First-principles data

[r²SCAN] HfIrSn (P-62m): signed spin polarisation of the current (majority +, minority −) = 0.00 %, smallest principal plasma frequency = 0.84 eV, highest Drude plasma frequency along any direction = 5.00 eV, resistivity scaling figure of merit ρ0 × λ = 36.5 10⁻¹⁶ Ω m², best-axis resistivity scaling figure of merit ρ0 × λ = 13.3 10⁻¹⁶ Ω m², (ρλ)_max (worst axis) = 297.3 10⁻¹⁶ Ω m²
[r²SCAN] ZrNb2Al4 (I4/mmm), (101) surface: surface formation energy = 2.0 J/m^2
[an estimate of Ce³⁺'s light (r2SCAN+U ΔSCF and a learned potential's force constants)] CsSrH3 (Pm-3m, cubic): estimated Stokes shift of the Ce³⁺ emission = 0.27 eV, predicted full width at half maximum of each of the two Ce³⁺ emission sub-bands at 300 K = 308 meV
[r²SCAN] (110) Li2AgSn surface (F-43m, cubic) (remark: on (110), nearest to Li): r2SCAN activation energy for CO2 dissociation from the gas phase = 0.18 eV, dissociation barrier of adsorbed CO2 (r2SCAN) = 1.76 eV, TS energy for CO2 bond scission calculated with the r2SCAN meta-GGA = 0.18 eV
[r²SCAN] Mg3ZnS4 (Pmn21, orthorhombic): mass density = 2.53 g/cm³, ΔE vs. competing phases = 26 meV per atom, energy of cohesion = 3.78 eV per atom
[r²SCAN] Li4Cu3Mn3Sn2O16 (C2/m, monoclinic): ΔHf = -1.7 eV per atom
[derived from a search for surface states (r2SCAN)] BaSr3Bi2O (I4mm, tetragonal) (remark: a learned potential puts a cut that couldn't be used 0.17 J/m² lower): bulk bandgap retention at the surface with a semilocal functional = 96 %
[an independent-particle absorption spectrum with spin-orbit coupling (r2SCAN, with HSE06's shift)] Ca2Pt3O8 (R-3m), gap: HSE06, wavelength: 589, thickness: 500: calculated energy of the absorption threshold above the fundamental gap, including spin–orbit interaction = 0.34 eV, index of refraction at λ = 589 nm with spin–orbit interaction = 2.28, double refraction at a wavelength of 589 nm with spin-orbit effects included = 0.237
[r²SCAN] Ag2CdGeS4 (Pna21), (100) surface: surface formation energy = 0.3 J/m^2
[r²SCAN] (210) ZrCuSi surface (Pnma, orthorhombic): work function Φ = 4.2 eV
[r²SCAN] InIr2O6 (P21/m, monoclinic), interstitial Zn (Zn_i) (remark: may include the filling of a band): binding energy of an extra zinc atom to the host lattice = 0.64 eV, insertion voltage for a single Zn atom = 0.32 V
[r²SCAN] NiRhGe2 (Pmc21, orthorhombic): ΔHf = -0.4 eV per atom
[r2SCAN+U] Li4Ni3Sn3Sb2O16 (Cm), neutral O vacancy: total magnetic moment difference (cell with one vacancy minus perfect cell) = 0.00 μB
[HSE] RaTiO3 (R3m): magnetic moment = 0.0 μ_B/atom
[r²SCAN] MnPd3Ge2 (P-62m, hexagonal): maximum local magnetic moment = 3.92 μB, magnetic polarization J = 0.00 T, absolute value of the spin polarization at EF = 0.00 %, energy advantage of parallel spin alignment over the best alternative arrangement = -12 meV per magnetic atom
[r2SCAN+rVV10] Zn4MnTe4Se (I-4, tetragonal): bulk modulus B0 = 53 GPa
[r²SCAN] Ag2InBSe4 (I-4, tetragonal): m*_DOS,e = 0.12 m0, density of states effective mass of holes mdh = 2.06 m0, smallest splitting between the lowest and next conduction bands near the conduction band minimum = 1.58 eV, smallest principal value of the conduction-band effective mass tensor = 0.12 m0, electron effective mass in the heaviest direction = 0.13 m0, abs(Ec↑ − Ec↓) = 0.00 eV
[HSE06 with spin-orbit coupling where it matters, at 300 K] Ruddlesden–Popper Sr3Ti2O7, carriers: electrons: n-type DOS effective mass md* at the HSE06 level = 1.41 m0
[r²SCAN] Ta2Ni3Si (P63/mmc), (0001) surface (remark: on the Ta side of (0001), with the saddle 0.61 eV below the gas): r2SCAN activation energy for H2O dissociation from the gas phase = 0.00 eV
[r²SCAN] TcAl2 (Immm, orthorhombic): V/N = 14 Å³/atom
[r²SCAN] (101) Ti4Mo2Si5 surface (Ibam, orthorhombic): surface formation energy = 2.2 J/m^2
[r²SCAN] PrAsTe (Pnma, orthorhombic): ΔHf = -1.4 eV per atom
[r²SCAN] La2Rh4SnSb3 (P-4m2): modulus of rigidity = 41 GPa, Young's modulus = 111 GPa
[r²SCAN] Rh2HfGa (I4/mmm, tetragonal): modulus of rigidity = 84 GPa, Young's modulus = 223 GPa